Q: What does r2SCAN give for Ba2SiS4 (P21/m)?
A: The highest Γ-point phonon frequency of the simulation cell is 532.4 cm⁻¹.

Task: estimate the r2SCAN result for SnTe (R3m).
Answer: highest Γ-point phonon frequency of the simulation cell 88.98 cm⁻¹

Q: What does HSE06 give for Mg₃NiO₄ (Pm3̄m, #221) (uniaxial strain ∥ [110]: -1.5%)?
A: The highest Γ-point phonon frequency of the simulation cell is 597.4 cm⁻¹, the highest spin moment of any atom is 1.681 Bohr magnetons, the strain-induced change in total energy is 2.108 meV atom⁻¹ and the uniaxial normal stress (compression negative) is -4.957 GPa.

Q: What does r2SCAN give for Al₆C₃TeS₂ (C2, #5)?
A: The highest Γ-point phonon frequency of the simulation cell is 699.1 cm⁻¹ and the mixing enthalpy with respect to P4̄m2 Al₂CS and P4̄m2 Al₂CTe is 32.99 meV atom⁻¹.

Task: estimate the HSE06 result for KRbCrH₅ (Pmmm, #47) (remark: not the ground state).
Answer: highest Γ-point phonon frequency of the simulation cell 1542 cm⁻¹, highest spin moment of any atom 2.398 Bohr magnetons and mixing enthalpy with respect to P4/mmm Rb₂CrH₅ and P4/mmm K₂CrH₅ 0.032 meV atom⁻¹

Q: What does PBEsol give for cesium cyanide (Pmmn, #59)?
A: The highest Γ-point phonon frequency of the simulation cell is 2087 cm⁻¹.

Q: What does HSE06 give for Cs4Cu4Te3Se (Cm)?
A: The highest Γ-point phonon frequency of the simulation cell is 297.5 cm⁻¹ and the mixing enthalpy with respect to Cmcm CsCuSe and Cmcm CsCuTe is 3.464 meV atom⁻¹.

Q: What does LDA give for Y2SeSCl2 (Pmm2)?
A: The highest Γ-point phonon frequency of the simulation cell is 283.3 cm⁻¹.

Q: What does PBEsol give for antiperovskite Sr3SnO (Pm-3m)?
A: The highest Γ-point phonon frequency of the simulation cell is 250.4 cm⁻¹.

Task: estimate the r2SCAN result for Li2HgPbTe4 (I-42m).
Answer: highest Γ-point phonon frequency of the simulation cell 334.8 cm⁻¹

Task: estimate the r2SCAN result for TlAg2InCl6 (R-3).
Answer: highest Γ-point phonon frequency of the simulation cell 261.7 cm⁻¹

Q: What does r2SCAN give for TaNbCo₂Ge₂ (P4̄m2, #115)?
A: The highest Γ-point phonon frequency of the simulation cell is 317.9 cm⁻¹ and the mixing enthalpy with respect to F4̄3m NbCoGe and F4̄3m TaCoGe is -0.335 meV atom⁻¹.